HSE gives a neutral O vacancy (5-fold site) in Ba2AgSbO6 [I4/m] (50-atom cell, from the pure elements) a formation enthalpy of 1.33 eV.

GGA-PBEsol predicts that a neutral V(Al) center in Ca2RhAl3 [R-3m, rhombohedral] (24-atom supercell, referenced to the pure elements) has a formation enthalpy of 1.73 eV.

PET-OMat-S (machine-learned potential) gives a neutral N(i) center in ZrTiCSe [P-6m2, hexagonal] (32-atom supercell, referenced to the pure elements) a formation enthalpy of 1.27 eV.

GGA-PBEsol predicts that a neutral V(Hf) center (site 1 of 5) in Hf12Al3Sn [P4/mmm, tetragonal] (32-atom supercell, referenced to the pure elements) has a formation enthalpy of 2.19 eV.

r²SCAN gives a neutral V(At) center (next to 1 Mg and 2 Sn) in a sheet of MgSnAt4 (36-atom supercell, referenced to the pure elements) a formation enthalpy of 2.25 eV.

HSE gives a neutral La(i) center in La2PdSi3 [P6/mmm, hexagonal] (24-atom supercell, referenced to the pure elements) (remark: doubtful: it includes the strain energy of another functional's geometry) a formation enthalpy of 4.26 eV.

GGA-PBEsol predicts that a neutral V(Al) center (next to 4 P) in ordered In0.5Al0.5P0.75As0.25 [Cm, monoclinic] (32-atom supercell, referenced to the pure elements) has a formation enthalpy of 4.64 eV.

r²SCAN predicts that a neutral V(Sb) center (next to 2 Se and 4 Te) in a sheet of Sb2SeTe2 (20-atom supercell, referenced to the pure elements) has a formation enthalpy of 1.77 eV.

MACE-MPA-0 (machine-learned potential) predicts that a neutral Vac(V) center (next to 6 C) in Ti3V3C5N [P4/mmm, tetragonal] (48-atom supercell, referenced to the pure elements) (remark: doubtful: the cell's symmetry or starting geometry may have kept it from a lower structure) has a formation enthalpy of 5.46 eV.

HSE predicts that a neutral Ca(Co) center in CaLaCo4 [F-43m, cubic] (24-atom supercell, referenced to the pure elements) (remark: doubtful: it includes the strain energy of another functional's geometry) has a formation enthalpy of 1.04 eV.

r²SCAN predicts that a neutral Ta(i) center in Ta2Nb2MoP5 [P-6m2, hexagonal] (30-atom supercell, referenced to the pure elements) has a formation enthalpy of 7.14 eV.

r2SCAN+D3(BJ) predicts that a neutral Al-on-Zn antisite in Cu3ZnAl2 [Imma] (24-atom cell, from the pure elements) (remark: doubtful: it includes the strain energy of another functional's geometry) has a formation enthalpy of 0.06 eV.

HSE06+D3(BJ) gives a neutral Se(S) center (site 4 of 6) in TaMoS3Se [P3m1, trigonal] (36-atom supercell, referenced to the pure elements) (remark: doubtful: it includes the strain energy of another functional's geometry) a formation enthalpy of 0.29 eV.

r²SCAN predicts that a neutral B(i) center in Ca3Pt6B2Si [C2/m, monoclinic] (36-atom supercell, referenced to the pure elements) has a formation enthalpy of 2.21 eV.

r²SCAN gives a neutral Ga(B) center in Ga4BAs5 [R3m, rhombohedral] (70-atom supercell, referenced to the pure elements) a formation enthalpy of -2.24 eV.

rVV10 gives a neutral Te(Sc) center (site 2 of 2) in Sc2Bi3SbTe9 [P1, triclinic] (30-atom supercell, referenced to the pure elements) a formation enthalpy of 3.54 eV.

PET-MAD-S 1.6 (machine-learned potential) predicts that a neutral V(B) center in Sc2Ir5B4 [Fmmm, orthorhombic] (33-atom supercell, referenced to the pure elements) has a formation enthalpy of 0.92 eV.

PET-OMat-S (machine-learned potential) gives a neutral V(Hf) center in Hf2GeAs3 [P-4m2, tetragonal] (24-atom supercell, referenced to the pure elements) a formation enthalpy of 4.53 eV.

r2SCAN+D3(BJ) predicts that a neutral Ag vacancy (site 3 of 3) in La4Pd2Ag5 [P-1] (33-atom cell, from the pure elements) has a formation enthalpy of 0.51 eV.

HSE predicts that a neutral Cr vacancy (next to 8 Cr) in V3Cr5 [Im-3m] (32-atom cell, Cr-rich) (remark: doubtful: it includes the strain energy of another functional's geometry) has a formation enthalpy of 3.38 eV.

r2SCAN+rVV10 gives a neutral V(Cu) center (next to 8 Cu and 4 Ni) in Co2Ni3Cu2 [I4mm, tetragonal] (35-atom supercell, referenced to the pure elements) (remark: doubtful: it includes the strain energy of another functional's geometry) a formation enthalpy of 1.45 eV.

r²SCAN gives a neutral La vacancy (site 1 of 3) in SrLa3Ti4O12 [Pmm2] (40-atom cell, from the pure elements) a formation enthalpy of 2.51 eV.

LDA predicts that a neutral As vacancy (site 1 of 5) in GaAl6P2As5 [Imm2] (28-atom cell, from the pure elements) (remark: doubtful: it includes the strain energy of another functional's geometry) has a formation enthalpy of 3.90 eV.

PET-MAD-S 1.6 (machine-learned potential) predicts that a neutral V(Pd) center (11-fold site) in NbPd5Zn [P4/mmm, tetragonal] (28-atom supercell, referenced to the pure elements) has a formation enthalpy of 2.04 eV.